Calculations on SrHfPdAs2 (I-4m2) (on the lattice of SrHfNiAs2) with DFT-HSE06 yield a lowest zone-center optical phonon frequency (negative if imaginary) of 77.01 cm⁻¹. With DFT-PBEsol, we obtain for Sc2In2AlN5 (R3m) (lattice fixed to that of Sc2Ga2AlN5) a lowest zone-center optical phonon frequency (negative if imaginary) of 108.2 cm⁻¹, a relative permittivity εr (electronic contribution, averaged over directions) of 8.012, a polarization-averaged long-wavelength refractive index of 2.831 and a Δn (ne − no) of -0.070.